{"formula": "Nb2FeB2", "sg": "P4/mbm", "xc": "r2SCAN", "net magnetic moment [μB/atom]": 0.00}
{"formula": "Cr2Ti3V(PO4)6", "sg": "P1", "xc": "r2SCAN+U", "net magnetic moment [μB/atom]": 0.14}
{"formula": "Pb2BiFeO6", "sg": "C2/m", "xc": "r2SCAN+U", "net magnetic moment [μB/atom]": 0.00}
{"formula": "Y6RhAl2", "sg": "No. 189", "xc": "r2SCAN", "net magnetic moment [μB/atom]": 0.28}
{"formula": "RbCuAmS3", "sg": "No. 63", "xc": "r2SCAN+rVV10", "net magnetic moment [μB/atom]": 0.00}
{"formula": "LiV2Se4", "sg": "No. 12", "xc": "r2SCAN", "net magnetic moment [μB/atom]": 0.43}
{"formula": "BaLa2Co3O9", "sg": "Cm", "xc": "r2SCAN+U", "net magnetic moment [μB/atom]": 0.00}
{"formula": "Cu2PuS3", "sg": "No. 11", "xc": "r2SCAN+rVV10", "net magnetic moment [μB/atom]": 0.67}